alpha-NiS (space group P63/mmc), +2% uniaxial strain along [1-100] / PBEsol / mean strain normal to the load axis: -0.805 %
PtCo3SnS2 (space group R-3m), -0.8% uniaxial strain along [0001] / PBEsol / mean strain normal to the load axis: 0.265 %
ordered In0.25Ga0.75Te (space group #156), -1.5% uniaxial deformation along [1-100] / rVV10 / mean strain normal to the load axis: 0.357 %
ordered Sn0.25Si0.25Ge0.5 (space group #156), -1.5% uniaxial deformation along [11-20] / LDA / mean strain normal to the load axis: 0.336 %
Sc4InAl2N7 (space group #160), -0.75% uniaxial deformation along [1-100] / PBE / mean strain normal to the load axis: 0.182 %
Sc3InN4 (space group R-3m), +1.5% uniaxial strain along [1-100] / PBE / mean strain normal to the load axis: -0.301 %
tetragonal monostrontium ruthenate (space group #140), +3% uniaxial deformation along [110] / PBE / mean strain normal to the load axis: -0.731 %
CuGaCr4S8 (space group F-43m), +2% uniaxial strain along [111] / PBE (remark: doubtful) / mean strain normal to the load axis: -0.557 %
Cs2MgH2F2 (space group #139), +1.5% uniaxial deformation along [001] / PBEsol / mean strain normal to the load axis: -0.186 %
h-BN (space group P63/mmc), -2.4% uniaxial strain along [11-20] / rev-vdW-DF2 / mean strain normal to the load axis: 0.191 %
HfO2 (space group P42/nmc), -2% uniaxial strain along [001] / PBEsol / mean strain normal to the load axis: 0.231 %
tetradymite-type Sb2SeTe2, +2.4% uniaxial deformation along [0001] / PBE+D3(BJ) / mean strain normal to the load axis: -0.525 %
Ga4PBi2Sb (space group #121), +4.5% uniaxial deformation along [001] / PBEsol / mean strain normal to the load axis: -1.349 %
ordered Hf0.75Zr0.25O2 (space group #111), -1% uniaxial deformation along [001] / PBEsol / mean strain normal to the load axis: 0.116 %
Pb8S6SeTe (space group R-3m), -1% uniaxial strain along [0001] / PBE / mean strain normal to the load axis: 0.335 %
InGa2AlSe6 (space group #146), -1% uniaxial deformation along [0001] / PBEsol / mean strain normal to the load axis: 0.257 %